Relaxed structures from a DFT study of Ge on Y's site next to Zr on Y's site in Y2O3 (Ia-3); on the Y site with 6 O at 2.25 to 2.33 Å and the Y site with 6 O at 2.28 Å

They can include metastable forms, forms that only their symmetry keeps from distorting, and reference structures, such as a clean host or a free molecule. Many lattices were held, and may come from another functional. Learned potentials proposed many of the starting structures, and made any amorphous part.

A supercell with the defect (192 O, 127 Y and 1 Zr atoms, charge +1), relaxed in r2SCAN:
320
Lattice="10.6089 10.6089 10.6089 10.6089 -10.6089 -10.6089 -10.6089 10.6089 -10.6089" pbc="T T T"
O 1.376 -1.037 -19.748
Y 0.002 2.654 -18.217
O 1.378 1.038 -17.411
O 3.809 -1.38 -16.97
O 1.494 3.925 -16.959
Y 0 -0.001 -15.911
Y 2.653 2.307 -15.912
Y -2.651 2.996 -15.913
Y -5.299 5.297 -15.915
O 1.494 -1.378 -14.872
O 3.811 3.926 -14.871
O 4.262 -3.811 -14.536
O 6.347 -1.494 -14.536
O 1.043 1.494 -14.537
O -1.043 3.811 -14.536
O 6.69 -6.35 -14.423
O 3.926 1.042 -14.421
O -3.927 4.261 -14.42
O 6.685 4.264 -14.418
O 1.378 6.348 -14.42
Y 5.304 2.652 -13.605
Y 2.308 0 -13.261
Y 7.613 0 -13.261
Y -2.308 5.305 -13.262
Y 2.996 5.305 -13.261
Y 5.304 -2.652 -12.917
Y 0 2.653 -12.917
Y -5.311 7.957 -12.926
Y 5.304 7.957 -12.916
O 6.685 -4.264 -12.104
O 3.926 -1.042 -12.101
O 1.378 4.262 -12.101
O 6.69 6.35 -12.099
O -3.935 6.359 -12.113
O 6.347 1.494 -11.986
O 4.262 3.811 -11.986
O -1.047 6.801 -11.986
O 1.043 9.116 -11.987
O 9.123 -6.689 -11.658
O 6.798 -1.378 -11.651
O 1.494 1.378 -11.65
O -1.495 3.927 -11.651
O 9.115 3.933 -11.65
O 3.814 6.683 -11.652
O -3.852 9.235 -11.655
O 6.803 9.233 -11.651
Y 5.303 -5.305 -10.61
Y 7.957 -2.996 -10.61
Y 2.653 -2.307 -10.611
Y 0 0.001 -10.612
Y 5.305 0.001 -10.61
Y 7.956 2.308 -10.608
Y 2.653 2.997 -10.609
Y -5.304 5.308 -10.608
Y -0.001 5.306 -10.61
Y 5.304 5.303 -10.608
Y 10.61 5.3 -10.606
Y -2.657 7.617 -10.61
Y 7.953 7.613 -10.608
Y -7.966 8.312 -10.614
Y 2.652 8.301 -10.609
Y 10.598 10.613 -10.601
O 6.799 -6.683 -9.568
O 9.114 -1.378 -9.565
O 3.809 1.379 -9.553
O -3.815 3.93 -9.57
O 6.795 3.924 -9.563
O 1.495 6.681 -9.564
O -1.499 9.232 -9.572
O 9.13 9.239 -9.583
O -6.352 9.114 -9.266
O 9.58 -9.116 -9.24
O 11.657 -6.812 -9.241
O 6.347 -3.81 -9.231
O 4.261 -1.49 -9.227
O -1.044 1.493 -9.225
O 9.565 1.493 -9.229
O 1.043 3.811 -9.226
O 11.651 3.815 -9.232
O -4.261 6.799 -9.234
O 6.35 6.8 -9.231
O 4.263 9.115 -9.231
O 9.232 -4.266 -9.119
O 1.378 -1.038 -9.112
O 11.986 -1.044 -9.115
O 6.681 1.044 -9.112
O 3.928 4.261 -9.113
O -1.382 6.349 -9.118
O 9.233 6.352 -9.115
O 1.376 9.566 -9.115
O -3.939 11.646 -9.127
O 6.688 11.653 -9.117
Y 10.608 -2.652 -8.301
Y 5.305 2.652 -8.295
Y -0.001 7.957 -8.302
Y 10.609 7.955 -8.299
Y 7.613 -5.305 -7.957
Y 12.916 -5.304 -7.956
Y 2.994 -0.002 -7.96
Y 8.3 0.001 -7.956
Y -2.996 5.305 -7.958
Y 2.31 5.304 -7.957
Y 7.612 5.304 -7.956
Y 12.918 5.305 -7.957
Y -7.615 10.611 -7.954
Y -2.309 10.608 -7.957
Y 2.996 10.609 -7.956
Y 8.3 10.61 -7.953
Y 5.306 -2.656 -7.617
Y 0 2.654 -7.614
Y 10.608 2.652 -7.611
Y -5.304 7.957 -7.619
Y 5.303 7.956 -7.611
Y -0.001 13.261 -7.612
O 9.231 -6.348 -6.799
O 6.67 -1.037 -6.787
O 1.376 1.037 -6.775
O 11.985 1.043 -6.798
O -1.376 4.257 -6.798
O 9.227 4.26 -6.795
O 3.927 6.343 -6.795
O -3.928 9.566 -6.801
O 6.684 9.566 -6.8
O 1.377 11.653 -6.798
O 11.651 -3.812 -6.684
O 9.562 -1.495 -6.683
O 6.348 3.81 -6.68
O 1.042 6.794 -6.682
O 11.652 6.798 -6.687
O -1.044 9.116 -6.685
O 9.565 9.116 -6.688
O -6.348 12.099 -6.687
O 4.262 12.103 -6.682
O -4.262 14.419 -6.682
O 6.349 14.42 -6.684
O 4.257 1.495 -6.647
O -3.814 6.684 -6.351
O 9.116 11.987 -6.352
O 6.797 -3.926 -6.349
O 3.799 -1.38 -6.346
O 14.421 -1.378 -6.347
O 9.11 1.377 -6.342
O 1.498 3.912 -6.334
O 12.104 3.928 -6.349
O 6.795 6.679 -6.344
O 3.811 9.229 -6.347
O -1.495 11.987 -6.349
O 1.493 14.54 -6.345
Y 10.609 -5.304 -5.303
Y 15.912 -5.304 -5.303
Y 13.26 -2.996 -5.304
Y 7.96 -2.311 -5.305
Y 5.296 -0.025 -5.3
Y 10.61 0 -5.304
Y 2.643 2.296 -5.299
Y 13.261 2.308 -5.304
Y -2.656 2.996 -5.306
Y 7.952 2.992 -5.303
Y -5.305 5.306 -5.305
Y 0.001 5.309 -5.308
Y 5.305 5.301 -5.305
Y 10.608 5.303 -5.304
Y 2.653 7.613 -5.304
Y 13.261 7.612 -5.304
Y -2.653 8.301 -5.305
Y 7.956 8.3 -5.304
Y -5.304 10.608 -5.304
Y 0 10.609 -5.305
Y 5.304 10.61 -5.304
Y 2.652 12.916 -5.304
Y -2.652 13.605 -5.303
O 9.115 -3.927 -4.262
O 12.1 -1.378 -4.262
O 6.757 1.374 -4.259
O 3.811 3.895 -4.252
O 14.423 3.926 -4.262
O -1.494 6.676 -4.263
O 9.114 6.682 -4.262
O 1.493 9.229 -4.262
O -3.811 11.987 -4.263
O 6.798 11.987 -4.262
O 3.808 14.538 -4.261
O 1.589 -1.307 -4.153
O 4.267 -3.814 -3.93
O 14.872 -3.81 -3.926
O 6.342 -1.498 -3.925
O 16.966 -1.492 -3.924
O 1.085 1.408 -3.862
O 11.652 1.493 -3.927
O -1.021 3.789 -3.929
O 9.562 3.808 -3.928
O 4.26 6.786 -3.925
O 6.346 9.114 -3.927
O 1.042 12.103 -3.926
O -1.04 14.425 -3.925
O 9.225 -1.041 -3.81
O 14.537 1.042 -3.811
O 6.673 4.25 -3.8
O 1.379 6.341 -3.808
O 11.987 6.347 -3.813
O -1.378 9.564 -3.811
O 9.231 9.566 -3.812
O 3.926 11.653 -3.811
O 1.383 16.985 -3.812
O 3.834 0.959 -3.725
Y 10.61 -2.652 -2.996
Y 5.298 2.652 -2.987
Y 15.913 2.652 -2.997
Y 0.001 7.958 -2.996
Y 10.609 7.956 -2.996
Y 5.305 13.26 -2.996
Zr 2.283 0 -2.652
Y 7.607 0 -2.652
Y 12.917 0 -2.652
Y 18.224 0 -2.652
Y -2.309 5.306 -2.651
Y 2.998 5.305 -2.652
Y 8.301 5.304 -2.652
Y 13.605 5.304 -2.653
Y 2.308 10.609 -2.652
Y 7.613 10.609 -2.652
Y -2.309 15.912 -2.653
Y 2.998 15.913 -2.653
Y -0.005 2.659 -2.313
Y 10.61 2.652 -2.309
Y 5.305 7.958 -2.309
Y 0.001 13.26 -2.308
O 3.833 -0.96 -1.58
O 14.536 -1.043 -1.493
O 9.225 1.041 -1.495
O 1.382 4.233 -1.493
O 11.987 4.262 -1.494
O 6.682 6.348 -1.494
O 3.926 9.565 -1.494
O -1.378 11.654 -1.494
O 9.231 11.652 -1.492
O 1.379 14.878 -1.497
O 6.343 1.498 -1.38
O 16.966 1.491 -1.381
O 4.267 3.813 -1.375
O 14.872 3.809 -1.378
O -1.04 6.793 -1.379
O 9.566 6.798 -1.378
O 1.042 9.115 -1.378
O 11.652 9.116 -1.377
O 6.346 12.104 -1.377
O 4.26 14.432 -1.379
O -1.021 17.428 -1.376
O 1.588 1.306 -1.15
O 3.811 17.323 -1.053
O 12.101 1.378 -1.042
O 9.115 3.927 -1.042
O 3.808 6.68 -1.044
O 14.421 6.683 -1.042
O 6.798 9.231 -1.043
O 1.493 11.989 -1.043
Y 5.296 0.026 -0.005
Y 10.61 0 0
Y 15.912 0 0.001
Y 7.96 2.311 0
Y 18.561 2.311 0.001
Y 2.671 3.002 -0.001
Y 13.26 2.996 0
Y 0.001 5.305 0.002
Y 5.31 5.312 0.001
Y 10.609 5.304 -0.001
Y 7.958 7.613 -0.001
Y 2.652 8.302 0
Y 0 10.609 0
Y 5.304 10.608 0
Y 7.956 12.918 -0.001
Y 2.653 13.605 -0.001
O 3.799 1.38 1.041
O 14.421 1.378 1.042
O 6.796 3.925 1.045
O 1.493 6.678 1.04
O 12.103 6.684 1.045
O 9.115 9.231 1.047
O 3.811 11.988 1.042
O 1.498 17.306 1.029
O 9.562 1.494 1.378
O 11.651 3.812 1.379
O 6.348 6.798 1.379
O 4.262 9.115 1.378
O 3.923 4.257 1.484
O 14.535 4.264 1.496
O 9.231 6.347 1.495
O 6.684 11.652 1.496
O 3.926 14.875 1.49
Y 5.306 2.656 2.312
Y 15.912 2.652 2.309
Y 10.611 7.955 2.304
Y 5.303 13.262 2.307
Y 8.3 10.608 2.648
Y 7.613 5.305 2.653
Y 12.916 5.304 2.651
Y 2.996 10.609 2.652
Y 5.303 7.957 2.996
O 9.231 4.265 3.815
O 3.927 6.345 3.808
O 14.532 6.352 3.82
O 6.688 9.565 3.812
O 3.928 16.957 3.808
O 11.657 6.812 3.937
O 9.58 9.116 3.936
O 4.263 12.102 3.926
O 6.35 14.418 3.926
O 6.799 6.683 4.264
O 9.131 11.979 4.278
Y 10.609 5.304 5.302
Y 13.28 7.607 5.305
Y 7.952 8.298 5.303
Y 5.303 10.609 5.304
Y 10.598 10.605 5.296
O 6.803 11.985 6.347
O 9.123 6.689 6.353
O 9.251 9.563 6.798
Y 10.604 7.95 7.617
O 9.251 11.654 9.116
O 11.694 9.201 9.167
